crystal; space group; system; functional; remark; result
α-quartz SiO2; P3221; Ga on Si's site, charge 0, spin 1/2, about C1 symmetry, nucleus: O with 2 Si at 1.59 to 1.63 Å, 2.54 Å from the atom with the most spin; r2SCAN on HSE06 geometries; HSE06, which gave the structure, may spread the hole too far; "quadrupole coupling eQVzz/h of ¹⁷O -4.79 MHz; net spin on the atom (in its Voronoi cell) 0.089 electrons"
baddeleyite-type HfO2; -; Al substitutional on Hf (Al_Hf), charge 0, spin 1/2, about C1 symmetry, nucleus: O with 1 Al at 1.85 Å and 2 Hf at 2.03 to 2.13 Å, 2.65 Å from the atom with the most spin; r2SCAN on HSE06 geometries; a lower, rearranged state exists; "quadrupole coupling eQVzz/h of ¹⁷O -0.86 MHz; net spin on the atom (in its Voronoi cell) 0.056 electrons"
α-Al2O3; R-3c; In substitutional on Al (In_Al), charge -1, spin 1/2, about C3 symmetry, nucleus: O with 3 Al at 1.80 to 1.90 Å and 1 In at 2.10 Å, 2.1 Å from the atom with the most spin, mean of 3 alike; DD-PBE0 on HSE06 geometries; "this charge is never the stable one; the sign means little, as η is near 1"; quadrupole coupling eQVzz/h of ¹⁷O 2.20 MHz
ZnO; -; Cu substitutional on Zn (Cu_Zn), charge 0, spin 1/2, about Cs symmetry, nucleus: O with 3 Zn at 1.96 to 1.98 Å and 1 Cu at 1.99 Å, 1.99 Å from the atom with the most spin, mean of 2 alike; HSE06; "its structure isn't quite that of the measured centre; the sign means little, as η is near 1"; "quadrupole coupling eQVzz/h of ¹⁷O -0.55 MHz; field-gradient asymmetry η 0.93"